monoclinic CdOI2 in Pc was studied in r2SCAN+rVV10, where its net magnetic moment μ equals 0.00 μ_B/atom.

orthorhombic Y2ZrGeSe6 in Pnnm was studied in r2SCAN+rVV10, where its net magnetic moment μ equals 0.00 μ_B/atom.

Within r2SCAN+U, monoclinic Cu4NiO5 in C2/c is found to have a net magnetic moment μ of 0.00 μ_B/atom.

Within r2SCAN meta-GGA, BaYGe2 in Cmcm is found to have a net magnetic moment μ of 0.00 μ_B/atom.

monoclinic Sr2YbTaO6 in P2_1/c was studied in r2SCAN meta-GGA (remark: the magnetic order is undecided), where its net magnetic moment μ equals 0.00 μ_B/atom.

orthorhombic Cu4PtO5 in Cccm was studied in r2SCAN+U+rVV10, where its net magnetic moment μ equals 0.00 μ_B/atom.

polar orthorhombic ZrO2 was studied in DFT (PBEsol), where its net magnetic moment μ equals 0.00 μ_B/atom.

Within r2SCAN meta-GGA, Mn3FeB2 in Fmm2 is found to have a net magnetic moment μ of 0.00 μ_B/atom.

Within r2SCAN+rVV10, K2SrCdSb2 in Pmc21 is found to have a net magnetic moment μ of 0.00 μ_B/atom.

monoclinic La3Au5Si2 in Pm was studied in r2SCAN meta-GGA, where its net magnetic moment μ equals 0.00 μ_B/atom.

Within r2SCAN+rVV10, orthorhombic Ga3SbAs2 in Cmc2_1 is found to have a net magnetic moment μ of 0.00 μ_B/atom.

orthorhombic TiMoAl6 in Cmmm was studied in r2SCAN meta-GGA, where its net magnetic moment μ equals 0.00 μ_B/atom.